Relaxed structures from a DFT study of the etch step (*F)(*P)(*PF)2InF2 → the surface without it + InF3(g) (InF3 leaving; once the site has reacted with 3 F2) on bare InP(110)

They can include metastable forms and reference structures, such as a clean host or a free molecule. Learned potentials proposed many of the starting structures, and made any amorphous part.

A slab (F4In30P30), relaxed in r2SCAN+rVV10 with the first 24 atoms held:
64
Lattice="12.4857 0 0 0 11.7716 0 0 0 22.5" pbc="T T F"
P 2.082 1.655 6
P 6.243 1.657 6.001
P 10.404 1.655 6
P 2.081 7.543 6.002
P 6.243 7.545 6.001
P 10.405 7.543 6.002
In 0 0.414 6.651
In 4.163 0.413 6.651
In 8.323 0.413 6.651
In 0 6.3 6.651
In 4.162 6.301 6.651
In 8.323 6.301 6.651
In 2.083 2.927 8.23
In 6.243 2.928 8.231
In 10.403 2.927 8.23
In 2.08 8.813 8.234
In 6.243 8.815 8.232
In 10.406 8.813 8.234
P 0 4.403 8.308
P 4.162 4.407 8.311
P 8.323 4.407 8.311
P 0 10.293 8.313
P 4.161 10.292 8.313
P 8.325 10.292 8.313
P 6.246 1.45 10.332
In 12.466 0.027 10.38
P 2.079 1.505 10.378
P 10.387 1.51 10.391
In 4.192 5.938 10.36
In 8.324 5.877 10.416
In 12.473 5.897 10.375
P 2.077 7.383 10.397
P 6.265 7.429 10.426
P 10.397 7.39 10.393
In 8.338 11.75 10.404
In 4.138 11.759 10.429
In 6.28 2.875 12.43
P 0.026 4.343 12.405
P 4.218 4.382 12.382
P 12.443 10.361 12.449
P 8.366 4.359 12.497
In 10.412 8.836 12.528
In 2.057 8.948 12.454
P 8.305 10.288 12.505
In 10.448 2.831 12.609
In 2.15 2.874 12.552
In 6.175 8.861 12.603
P 4.135 10.387 12.562
In 12.26 6.137 14.1
In 4.418 6.153 14.112
In 8.314 6.279 14.123
In 8.467 0.381 14.209
In 0.209 0.308 14.347
P 2.092 7.215 14.439
P 6.12 1.338 14.494
P 10.375 7.564 14.797
In 3.586 11.702 14.751
P 10.519 1.597 14.868
P 2.078 1.936 14.854
P 6.289 7.571 14.857
F 1.609 10.611 15.103
F 6.282 2.464 15.662
F 2.112 8.002 15.825
F 4.489 10.562 16.08

A slab (F4In30P30), relaxed in r2SCAN+rVV10 with the first 24 atoms held:
64
Lattice="12.4857 0 0 0 11.7716 0 0 0 22.5" pbc="T T F"
P 2.082 1.655 6
P 6.243 1.657 6.001
P 10.404 1.655 6
P 2.081 7.543 6.002
P 6.243 7.545 6.001
P 10.405 7.543 6.002
In 0 0.414 6.651
In 4.163 0.413 6.651
In 8.323 0.413 6.651
In 0 6.3 6.651
In 4.162 6.301 6.651
In 8.323 6.301 6.651
In 2.083 2.927 8.23
In 6.243 2.928 8.231
In 10.403 2.927 8.23
In 2.08 8.813 8.234
In 6.243 8.815 8.232
In 10.406 8.813 8.234
P 0 4.403 8.308
P 4.162 4.407 8.311
P 8.323 4.407 8.311
P 0 10.293 8.313
P 4.161 10.292 8.313
P 8.325 10.292 8.313
P 6.233 1.453 10.344
P 2.067 1.495 10.364
P 10.409 1.503 10.392
In 0 5.89 10.39
In 4.152 5.94 10.356
In 8.348 5.89 10.394
P 2.066 7.411 10.41
P 6.258 7.398 10.393
P 10.411 7.401 10.401
In 4.121 11.753 10.434
In 8.343 11.768 10.401
In 12.474 11.765 10.399
P 8.373 4.316 12.434
P 0.032 4.386 12.45
P 4.207 4.396 12.381
In 2.133 2.885 12.512
In 6.252 2.87 12.455
In 10.428 8.844 12.543
In 6.162 8.932 12.455
P 8.317 10.3 12.506
P 12.477 10.35 12.49
In 10.49 2.833 12.604
In 2.058 8.85 12.578
P 4.096 10.387 12.575
In 3.904 6.138 14.129
In 8.57 6.157 14.09
In 0.028 6.253 14.129
In 8.461 0.399 14.208
In 0.199 0.332 14.373
P 6.244 7.218 14.438
P 6.114 1.343 14.52
P 2.082 1.966 14.824
P 10.461 7.558 14.804
In 3.559 11.712 14.778
P 10.509 1.617 14.871
P 2.041 7.561 14.852
F 1.572 10.698 15.251
F 6.292 2.464 15.689
F 6.315 8.121 15.757
F 4.508 10.572 16.073

A slab (F4In30P30), relaxed in r2SCAN+rVV10 with the first 24 atoms held:
64
Lattice="12.4857 0 0 0 11.7716 0 0 0 22.5" pbc="T T F"
P 2.082 1.655 6
P 6.243 1.657 6.001
P 10.404 1.655 6
P 2.081 7.543 6.002
P 6.243 7.545 6.001
P 10.405 7.543 6.002
In 0 0.414 6.651
In 4.163 0.413 6.651
In 8.323 0.413 6.651
In 0 6.3 6.651
In 4.162 6.301 6.651
In 8.323 6.301 6.651
In 2.083 2.927 8.23
In 6.243 2.928 8.231
In 10.403 2.927 8.23
In 2.08 8.813 8.234
In 6.243 8.815 8.232
In 10.406 8.813 8.234
P 0 4.403 8.308
P 4.162 4.407 8.311
P 8.323 4.407 8.311
P 0 10.293 8.313
P 4.161 10.292 8.313
P 8.325 10.292 8.313
P 2.085 1.453 10.347
P 6.248 1.468 10.344
In 8.36 0.001 10.392
P 10.415 1.51 10.405
In 0 5.855 10.424
In 8.348 5.918 10.376
In 4.124 5.959 10.355
P 2.044 7.432 10.416
P 6.247 7.39 10.389
P 10.431 7.39 10.381
In 4.171 11.742 10.446
In 12.471 11.757 10.402
In 6.173 3.13 12.254
In 2.068 2.882 12.449
P 8.343 4.417 12.447
P 4.059 4.474 12.425
P 8.335 10.266 12.418
P 12.447 4.334 12.509
In 10.415 8.794 12.541
P 0.015 10.282 12.487
In 10.352 2.833 12.624
In 2.129 8.829 12.613
In 6.258 8.781 12.571
P 4.217 10.322 12.568
In 8.304 6.29 14.135
In 12.484 6.28 14.124
In 12.348 0.336 14.215
In 4.146 6.309 14.158
In 8.27 0.145 14.325
P 6.242 1.731 14.353
P 2.213 1.3 14.499
P 2.058 7.527 14.817
P 6.236 7.516 14.804
P 10.399 7.521 14.766
In 4.636 11.554 14.785
P 10.304 1.572 14.899
F 6.737 10.747 15.279
F 6.387 2.771 15.585
F 2.079 2.386 15.702
F 3.883 10.787 16.414

A slab (F6In30P30), relaxed in r2SCAN+rVV10 with the first 24 atoms held:
66
Lattice="12.4857 0 0 0 11.7716 0 0 0 22.5" pbc="T T F"
P 2.082 1.655 6
P 6.243 1.657 6.001
P 10.404 1.655 6
P 2.081 7.543 6.002
P 6.243 7.545 6.001
P 10.405 7.543 6.002
In 0 0.414 6.651
In 4.163 0.413 6.651
In 8.323 0.413 6.651
In 0 6.3 6.651
In 4.162 6.301 6.651
In 8.323 6.301 6.651
In 2.083 2.927 8.23
In 6.243 2.928 8.231
In 10.403 2.927 8.23
In 2.08 8.813 8.234
In 6.243 8.815 8.232
In 10.406 8.813 8.234
P 0 4.403 8.308
P 4.162 4.407 8.311
P 8.323 4.407 8.311
P 0 10.293 8.313
P 4.161 10.292 8.313
P 8.325 10.292 8.313
P 6.237 1.478 10.336
In 8.352 0.012 10.389
P 2.087 1.476 10.353
P 10.428 1.489 10.381
In 0.015 5.86 10.419
In 4.102 5.94 10.373
In 8.346 5.914 10.366
P 2.048 7.448 10.435
P 6.236 7.369 10.392
P 10.43 7.381 10.387
In 0.007 11.748 10.408
In 4.161 11.749 10.436
In 6.13 3.036 12.334
P 8.334 4.32 12.373
P 8.349 10.286 12.425
In 2.081 2.834 12.514
P 12.461 4.321 12.489
P 4.063 4.494 12.481
In 10.419 8.805 12.531
In 6.208 8.909 12.456
P 0.012 10.295 12.51
In 10.385 2.795 12.595
In 2.165 8.888 12.624
P 4.199 10.442 12.603
In 8.569 6.102 14.07
In 0.004 6.244 14.104
In 12.39 0.398 14.219
In 8.282 0.195 14.318
In 3.945 6.314 14.251
P 6.144 1.596 14.397
P 6.324 7.226 14.489
P 2.268 1.263 14.568
P 10.436 7.527 14.788
P 10.315 1.601 14.882
P 1.951 7.604 14.87
In 4.807 11.193 15.12
F 4.389 9.207 15.272
F 6.954 10.656 15.402
F 6.359 2.665 15.598
F 2.082 2.385 15.727
F 6.584 7.945 15.879
F 4.147 0.096 16.844

A slab (F6In30P30), relaxed in r2SCAN+rVV10 with the first 24 atoms held:
66
Lattice="12.4857 0 0 0 11.7716 0 0 0 22.5" pbc="T T F"
P 2.082 1.655 6
P 6.243 1.657 6.001
P 10.404 1.655 6
P 2.081 7.543 6.002
P 6.243 7.545 6.001
P 10.405 7.543 6.002
In 0 0.414 6.651
In 4.163 0.413 6.651
In 8.323 0.413 6.651
In 0 6.3 6.651
In 4.162 6.301 6.651
In 8.323 6.301 6.651
In 2.083 2.927 8.23
In 6.243 2.928 8.231
In 10.403 2.927 8.23
In 2.08 8.813 8.234
In 6.243 8.815 8.232
In 10.406 8.813 8.234
P 0 4.403 8.308
P 4.162 4.407 8.311
P 8.323 4.407 8.311
P 0 10.293 8.313
P 4.161 10.292 8.313
P 8.325 10.292 8.313
P 6.254 1.477 10.325
P 2.097 1.467 10.354
P 10.405 1.486 10.386
In 4.129 5.947 10.366
In 8.332 5.906 10.385
In 12.483 5.868 10.403
P 2.051 7.431 10.426
P 6.241 7.392 10.399
P 10.42 7.385 10.391
In 4.186 11.749 10.43
In 8.346 11.755 10.404
In 12.484 11.761 10.41
In 6.156 3.056 12.299
P 12.442 4.252 12.425
P 8.316 4.394 12.447
P 8.331 10.264 12.448
In 2.097 2.806 12.524
P 4.056 4.482 12.461
In 10.419 8.807 12.541
In 2.206 8.984 12.514
P 0.01 10.307 12.519
In 10.31 2.793 12.601
In 6.213 8.825 12.556
P 4.257 10.462 12.601
In 12.245 6.1 14.06
In 8.303 6.262 14.127
In 12.339 0.403 14.234
In 4.378 6.258 14.232
In 8.207 0.185 14.332
P 6.1 1.632 14.372
P 2.014 7.252 14.477
P 2.221 1.259 14.596
P 10.379 7.523 14.794
P 10.257 1.594 14.887
P 6.331 7.596 14.858
In 4.697 11.286 15.16
F 3.978 9.403 15.344
F 6.836 10.697 15.437
F 6.334 2.725 15.549
F 2.037 2.389 15.744
F 1.74 8.063 15.822
F 4.226 0.314 16.897

A slab (F6In30P30), relaxed in r2SCAN+rVV10 with the first 24 atoms held:
66
Lattice="12.4857 0 0 0 11.7716 0 0 0 25" pbc="T T F"
P 2.082 1.655 6
P 6.243 1.657 6.001
P 10.404 1.655 6
P 2.081 7.543 6.002
P 6.243 7.545 6.001
P 10.405 7.543 6.002
In 0 0.414 6.651
In 4.163 0.413 6.651
In 8.323 0.413 6.651
In 0 6.3 6.651
In 4.162 6.301 6.651
In 8.323 6.301 6.651
In 2.083 2.927 8.23
In 6.243 2.928 8.231
In 10.403 2.927 8.23
In 2.08 8.813 8.234
In 6.243 8.815 8.232
In 10.406 8.813 8.234
P 0 4.403 8.308
P 4.162 4.407 8.311
P 8.323 4.407 8.311
P 0 10.293 8.313
P 4.161 10.292 8.313
P 8.325 10.292 8.313
P 6.237 1.478 10.337
In 8.352 0.012 10.389
P 2.087 1.476 10.353
P 10.428 1.488 10.38
In 0.015 5.86 10.418
In 4.102 5.94 10.373
In 8.346 5.913 10.366
P 2.048 7.447 10.435
P 6.236 7.369 10.392
P 10.43 7.381 10.386
In 0.008 11.748 10.408
In 4.161 11.749 10.436
In 6.129 3.035 12.336
P 8.333 4.318 12.372
P 8.349 10.285 12.424
In 2.081 2.835 12.514
P 12.461 4.322 12.488
P 4.063 4.495 12.482
In 10.419 8.804 12.532
In 6.208 8.907 12.456
P 0.012 10.296 12.509
In 10.385 2.795 12.594
In 2.165 8.888 12.623
P 4.2 10.441 12.603
In 8.571 6.099 14.069
In 0.005 6.244 14.104
In 12.39 0.399 14.218
In 8.282 0.194 14.317
In 3.947 6.317 14.253
P 6.143 1.593 14.398
P 6.327 7.223 14.489
P 2.27 1.26 14.564
P 10.436 7.526 14.788
P 10.314 1.602 14.881
P 1.951 7.605 14.87
In 4.811 11.184 15.12
F 4.397 9.197 15.269
F 6.958 10.654 15.404
F 6.355 2.661 15.601
F 2.084 2.379 15.727
F 6.589 7.944 15.878
F 4.136 0.081 16.84

A slab (F3In29P30), relaxed in r2SCAN+rVV10 with the first 24 atoms held:
62
Lattice="12.4857 0 0 0 11.7716 0 0 0 25" pbc="T T F"
P 2.082 1.655 6
P 6.243 1.657 6.001
P 10.404 1.655 6
P 2.081 7.543 6.002
P 6.243 7.545 6.001
P 10.405 7.543 6.002
In 0 0.414 6.651
In 4.163 0.413 6.651
In 8.323 0.413 6.651
In 0 6.3 6.651
In 4.162 6.301 6.651
In 8.323 6.301 6.651
In 2.083 2.927 8.23
In 6.243 2.928 8.231
In 10.403 2.927 8.23
In 2.08 8.813 8.234
In 6.243 8.815 8.232
In 10.406 8.813 8.234
P 0 4.403 8.308
P 4.162 4.407 8.311
P 8.323 4.407 8.311
P 0 10.293 8.313
P 4.161 10.292 8.313
P 8.325 10.292 8.313
P 2.093 1.451 10.333
P 6.22 1.456 10.342
In 8.335 0.01 10.395
P 10.415 1.506 10.388
In 0.023 5.903 10.392
In 4.136 5.916 10.372
In 8.327 5.91 10.378
P 2.082 7.438 10.427
P 6.234 7.393 10.383
P 10.413 7.392 10.397
In 12.482 11.761 10.401
In 4.152 11.677 10.488
P 4.152 4.35 12.408
P 8.29 4.355 12.416
In 6.094 9.015 12.372
In 2.08 2.82 12.472
In 6.21 2.808 12.497
In 10.423 2.936 12.532
P 0.035 4.398 12.461
In 10.412 8.831 12.534
P 0.021 10.292 12.5
P 8.319 10.299 12.488
In 2.23 8.945 12.556
P 4.163 10.578 12.763
In 8.366 0.459 14.115
In 12.436 0.457 14.118
In 3.92 6.154 14.102
In 8.543 6.167 14.092
In 0.034 6.29 14.111
P 6.23 7.276 14.361
P 2.139 1.571 14.725
P 6.173 1.554 14.743
P 10.4 1.727 14.8
P 2.058 7.591 14.807
P 10.45 7.555 14.802
F 1.528 2.837 15.594
F 6.792 2.81 15.62
F 6.235 8.207 15.678
